Task: estimate the SevenNet-l3i5 (machine-learned potential) result for zinc zirconate (R3c).
Answer: mean atomic volume 12.2 Å^3/atom

Q: What does r²SCAN give for KNa2AuO2 (I4mm)?
A: The softest optical mode frequency at q = 0 (negative if unstable) is 97.30 1/cm.

Q: What does r²SCAN give for Ag4S3 (R-3m) (same cell size and shape as Ag4Se3)?
A: The computed band gap Eg is 0.00 eV.

Task: estimate the GGA-PBEsol result for wurtzite beryllium monoxide (biaxially strained by +1% in the (0001) plane, cell otherwise fixed).
Answer: total energy per atom referenced to zero strain 2.145 meV per atom and mean in-plane stress σ∥ (positive = tensile) 5.379 GPa

Task: estimate the PET-OMat-S (machine-learned potential) result for ZrTaW2Si8 (C222) (-3% uniaxial deformation along [100]).
Answer: mean atomic volume 14.3 Å^3/atom

Task: estimate the PBE+D3(BJ) result for InGa3Te4 (P3m1) (+1% uniaxial strain along [1-100]).
Answer: total energy per atom referenced to zero strain 0.508 meV per atom and uniaxial normal stress (compression negative) 0.584 GPa

Q: What does GGA-PBEsol give for zinc monoxide (R-3m) (same cell size and shape as NiO)?
A: The elastic constant C44 is 109.0 GPa, the Poisson's ratio νH in the Hill approximation is 0.356, the polycrystalline longitudinal elastic wave velocity vl is 7.444 km s⁻¹, the polycrystalline transverse sound velocity is 3.515 km s⁻¹ and the Debye temperature from elastic wave velocities is 571.7 K.
In the lab, unstrained ZnO (P63mc) shows a transverse speed of sound of 2.72 km/s and a Debye temperature of 416 K. In the lab, unstrained ZnO (wurtzite, P63mc) shows a Poisson's ratio of 0.356 (single crystal, average computed from measured stiffnesses). In the lab, unstrained ZnO (zincite, P63mc) shows a longitudinal speed of sound of 6.4 km/s.

Task: estimate the GGA-PBEsol result for InGaSb2 (P3m1) (same cell size and shape as InAlSb2).
Answer: computed band gap Eg 0.00 eV
When unstrained Ga0.5In0.5Sb (alloy, F-43m) is measured, the band gap is 0.34 eV.